DFT results

When Cs₂Na₂TiTe₄ in No. 21 is calculated with MACE-MPA-0 (machine-learned potential), the ΔEf is -0.98 eV/atom. We ran PET-OMat-S (machine-learned potential) on La₆SbPSe₄ in No. 12 and found that its lowest optical-branch frequency at the BZ center (negative for an imaginary mode) is 72.23 cm⁻¹. We ran SOGGA on Ti₄Zr₄Bi₃Sb in No. 38 and found that its DOS within ~0.4 eV of EF is 0.992 states/eV per atom. We ran PET-MAD-S 1.6 (machine-learned potential) on AgCuZnSiSe₄ in No. 82 (+0.5% biaxial strain in the (100) plane) and found that its cell volume per atom is 22.7 Å3/atom. We ran HISS on CsZn₄BiAs₂ in No. 123 (+2% uniaxial strain along [001], other dimensions held) and found that its lowest optical-branch frequency at the BZ center (negative for an imaginary mode) is -25.67 cm⁻¹. We ran hybrid DFT (HSE06) on Ge5SSeTe3 in Cm and found that its computed direct gap Eg,dir is 1.009 eV. We ran r2SCAN+D3(BJ)-ATM on LaSeO in No. 64 and found that its ΔEf is -2.87 eV/atom. We ran MACE-MPA-0 (machine-learned potential) on MgCdZnSe₃ in No. 1 and found that its G_Hill is 17.87 GPa, its modulus of elasticity (Hill average) is 47.49 GPa, its maximum zone-centre vibrational frequency of the computational cell is 264.9 cm⁻¹, its mixing energy relative to Mg₂ZnSe₃ and Cd₂ZnSe₃ in the Cc structure is 2.413 meV/atom, its Poisson's ratio (Hill) is 0.329 and its isotropic aggregate VP is 3.936 km/s. We ran hybrid DFT (HSE06) on BaPt₂Li₄ in No. 139 (on the lattice of BaPt2Au4) and found that its computed energy band gap is 0.00 eV. When ZnGaAsS in No. 160 is calculated with PET-MAD-S 1.6 (machine-learned potential), the cell volume per atom is 21.4 Å3/atom. When CuAl2-type Ta₂Ni is calculated with DFT (PBEsol), the ρλ product along [001] is 8.301 10⁻¹⁶ Ω m². When TiWAlC in No. 164 is calculated with optB86b-vdW, the cell volume per atom is 13.4 Å3/atom. We ran hybrid DFT (HSE06) on Mo2Rh in Fd-3m and found that its ΔEf is 0.21 eV/atom. When Ag9Cu in P4/mmm is calculated with DFT (PBEsol), the C33 is 147.8 GPa, the C44 is 58.10 GPa, the Poisson's ratio (Hill) is 0.360, the isotropic aggregate VP is 4.036 km/s, the transverse elastic wave velocity in the polycrystal is 1.890 km/s and the Debye temperature ΘD from the average sound velocity is 250.8 K. When BaCa2Pb3S6 in C2/m is calculated with DFT (r2SCAN), the density ρ is 5.347 g cm⁻³, the mean nearest-neighbour (NN) spacing is 2.888 Å, the lattice parameter a is 7.336 Å, the b is 12.65 Å, the c is 7.319 Å and the angle β between the conventional lattice vectors a and c is 109.4 degrees. When RuCuAl in Fmmm is calculated with DFT (PBEsol), the lowest optical-branch frequency at the BZ center (negative for an imaginary mode) is 103.1 cm⁻¹, the e-ph coupling constant is 0.399 and the electron mean free path (EMFP) at room temperature is 4.548 nm. When Cu₂Ag₂In in No. 8 is calculated with DFT (LDA) (remark: doubtful: it includes the strain energy of another functional's geometry), the ΔEf is 0.04 eV/atom. We ran BEEF-vdW on Ag2CuSn in Pmmm and found that its ΔEf is 0.07 eV/atom. We ran GFN1-xTB (tight binding) on SiGe₃ in No. 160 and found that its cell volume per atom is 23.7 Å3/atom. We ran DFT (LDA) on Sc₂FeCuCo₄C₂ in No. 139 and found that its DOS within ~0.4 eV of EF is 0.637 states/eV per atom. When BaSrPtBr in P21/m is calculated with MACE-MPA-0 (machine-learned potential), the cell volume per atom is 33.7 Å3/atom. We ran DFT (r2SCAN) on AlGaSe₃ in No. 9 and found that its average electronic part of the relative permittivity is 5.064 and its polarization-averaged long-wavelength refractive index is 2.250. When Sn₂Ge₂S₃Se in No. 8 is calculated with DFT (PBEsol), the shortest Ge–neighbor distance in the first coordination shell is 2.487 Å. When TiTeHI in No. 160 (on the lattice of TiSeHI) is calculated with r2SCAN+D3(BJ) (remark: without LO-TO splitting), the highest optical phonon frequency at Γ is 903 cm⁻¹.